## Ti7NbN8 (titanium niobium nitride) in C2/m, +1% uniaxial strain parallel to [100]
PBEsol results
maximum first-shell bond length around nitrogen: 2.168 Å
mean strain normal to the load axis: -0.272 %